{"compound": "Cu2MgS2", "space_group": "Ibam", "method": "HSEsol", "atomic volume [Å³ per atom]": 18}
{"compound": "NiMnO(PO4)", "space_group": "C2/c", "method": "r2SCAN+U", "heat of formation [eV/atom]": -2.1}